* Be6B2O9 (space group P21), compare: mixture: RPBE volume calculated with the RPBE functional 7.26 A^3/atom, ΔEf (RPBE) -2.425 eV atom⁻¹
* Pa2Ru2Sn (space group P4/mbm), compare: mixture: RPBE volume calculated with the RPBE functional 21.24 A^3/atom, ΔEf (RPBE) -0.585 eV atom⁻¹
* GaAgPd2 (space group P4/mmm), compare: mixture: RPBE volume calculated with the RPBE functional 16.20 A^3/atom, ΔEf (RPBE) -0.424 eV atom⁻¹
* MgBe4S5 (space group I-4), compare: mixture: RPBE volume calculated with the RPBE functional 16.40 A^3/atom, ΔEf (RPBE) -1.037 eV atom⁻¹
* Os3TaSiB (space group P-62m), compare: mixture: RPBE volume calculated with the RPBE functional 13.11 A^3/atom, ΔEf (RPBE) -0.396 eV atom⁻¹
* SmAg4In (space group F-43m), compare: mixture: RPBE (remark: 4f levels left out) volume calculated with the RPBE functional 21.77 A^3/atom, ΔEf (RPBE) -0.234 eV atom⁻¹
* V4C2N (space group C2), compare: mixture: RPBE volume calculated with the RPBE functional 10.12 A^3/atom, ΔEf (RPBE) -0.637 eV atom⁻¹
* TaPO2N2 (space group I41md), compare: mixture: RPBE volume calculated with the RPBE functional 10.69 A^3/atom, ΔEf (RPBE) -1.300 eV atom⁻¹
* Zn4Cs3Sb5O18 (space group P321), compare: mixture: RPBE volume calculated with the RPBE functional 19.23 A^3/atom, ΔEf (RPBE) -1.337 eV atom⁻¹
* MnSrCl4 (space group I41/a), compare: mixture: RPBE volume calculated with the RPBE functional 28.90 A^3/atom, ΔEf (RPBE) -1.794 eV atom⁻¹, maximum local magnetic moment (RPBE) 4.28 μ_B
* AlLi2NaF6 (space group Pc), compare: mixture: RPBE volume calculated with the RPBE functional 12.65 A^3/atom, ΔEf (RPBE) -3.059 eV atom⁻¹
* Ti2B2C (space group R-3m), compare: mixture: RPBE volume calculated with the RPBE functional 9.40 A^3/atom, ΔEf (RPBE) -0.929 eV atom⁻¹